With HSE06+D3(BJ), we obtain for Ti2VS2Se4 in P3m1, no. 156 (with the lattice vectors of Nb2VS2Se4) a net magnetic moment μ of 0.11 Bohr magnetons per atom.
With r²SCAN, we obtain for VO2 in I41/a, no. 88 (with the lattice vectors of NbO2) a net magnetic moment μ of 0.33 Bohr magnetons per atom.
With HSE, we obtain for Fe8Co4PbGe3 in P-43m a net magnetic moment μ of 1.85 Bohr magnetons per atom.
With M06-SX, we obtain for Cs2NaFeBr6 in Fm-3m, no. 225 (remark: not the ground state) a net magnetic moment μ of 0.50 Bohr magnetons per atom.
With vdW-DF-cx, we obtain for CdCoF5 in Immm, no. 71 ([010], [001] shear strain component = +3.6%) a net magnetic moment μ of 0.50 Bohr magnetons per atom.
With HISS, we obtain for Np2S5 in P42/nmc, no. 137 (remark: doubtful: the k-mesh, or the interpolation on it, may be too coarse) a net magnetic moment μ of 0.76 Bohr magnetons per atom.
With r²SCAN, we obtain for TaCo6Cu in P4/mmm, no. 123 (under uniaxial strain of +3% in the [001] direction, other dimensions fixed) a net magnetic moment μ of 0.95 Bohr magnetons per atom.
Calculations on CuAs2PtO6 in R3, no. 146 with r2SCAN-L yield a net magnetic moment μ of 0.10 Bohr magnetons per atom.
With r²SCAN, we obtain for Fe5Pt6Pd in Cmmm a net magnetic moment μ of 1.59 Bohr magnetons per atom.
With r²SCAN, we obtain for MgFe2B2 in I4/mmm, no. 139 a net magnetic moment μ of 0.00 Bohr magnetons per atom.
Calculations on MnIrCoSn in F-43m, no. 216 with DFT-LDA yield a net magnetic moment μ of 1.25 Bohr magnetons per atom.
With r²SCAN, we obtain for Mn3B7O13Br in F-43c (spins 120° order) a net magnetic moment μ of 0.00 Bohr magnetons per atom.
With GGA-PBEsol, we obtain for PdNi6 in R-3m (on the lattice of FeNi6) a net magnetic moment μ of 0.55 Bohr magnetons per atom.
Calculations on Co2Pt in C2/m, no. 12 (ferromagnetic configuration) with GGA-PBEsol yield a net magnetic moment μ of 1.26 Bohr magnetons per atom.
With rVV10+SOC, we obtain for YbMnSb2 in P4/nmm, no. 129 (uudd state) (remark: 4f moments left out) a net magnetic moment μ of 0.00 Bohr magnetons per atom.
Calculations on MgMn2Hg2Te5 in Cm (spins ferromagnetic) with AM05 yield a net magnetic moment μ of 1.00 Bohr magnetons per atom.